Calculated properties

ordered Ge$_{0.5}$Si$_{0.5}$O$_2$ (I4$_1$md), +1% uniaxial strain along [110] | HSE06 | calculated E$_g$ (direct) 5.260 eV
Cs2AlH5 (P4/mmm) | HSE06 | calculated E$_g$ (direct) 3.678 eV